Calculated properties

crystal, symmetry, functional, remark, result
tritin tetroxide (Sn₃O₄), "P2₁/c, no. 14", r²SCAN+rVV10 shifted to the HSE06 gap, -, refractive index at long wavelengths 2.34; electronic permittivity 5.46; refractive index at 589 nm 2.53; birefringence at long wavelengths 0.115; birefringence at 589 nm 0.195; onset of direct absorption at 1 per μm 2.81 eV
Ba₃Ge₆O₁₂N₂, "P3̄, no. 147", r²SCAN shifted to the HSE06 gap, -, refractive index at long wavelengths 1.79; electronic permittivity 3.21; refractive index at 589 nm 1.82; birefringence at long wavelengths 0.040; birefringence at 589 nm 0.042; Abbe number 47
MgZnSi₂P₄, "I4̄, no. 82", r2SCAN, -, distance to the next valence band 0.10 eV
MnCoZn₂, "I4/mmm, no. 139", r2SCAN, elastically unstable, density 7.96 g/cm³
Pd3InSb2, Cmcm, r2SCAN, -, mean Bader charge (Pd) -0.49 e; mean Bader charge (In) 0.67 e; mean Bader charge (Sb) 0.39 e
Ba₂Pd₆AlAs, "R3̄m, no. 166", r2SCAN, -, reflectance (450 nm) 51 %; reflectance (550 nm) 51 %; reflectance (633 nm) 49 %; reflectance (650 nm) 48 %
C2H7Cl2MnNO2, C2/c, r²SCAN+U+rVV10 shifted to the HSE06 gap, -, refractive index at 589 nm (perpendicular to the ab plane) 1.62; refractive index at 589 nm (along a) 1.64; refractive index at 589 nm (along b) 1.72
CaAg₁₂, "I4/mmm, no. 139", r2SCAN, -, volume 19 Å³/atom